DD-RSH-CAM predicts that Pt on Ga's site in CuAu-ordered GaAlAs2 in P-4m2 (an ordered alloy) (remark: a charge may not be stable) has a highest thermodynamically stable charge state of 2 e. r²SCAN+rVV10 with HSE06 band edges gives a $\mathrm{As_{Te}}$ center in alpha-germanium telluride (remark: this method missed its lab check) a highest thermodynamically stable charge state of 0.00 e and a minimum stable charge state of -1 e.